Calculated properties

Within PBEsol+DMFT, RuNi3Cu4 [Cmm2] (+1.12% shear strain between [010] and [100]) is found to have a largest lasting moment of a d shell in the paramagnet of 0.438 μB, a largest instantaneous moment of a d shell of 1.518 μB and a mass enhancement of the quasiparticles of 1.774.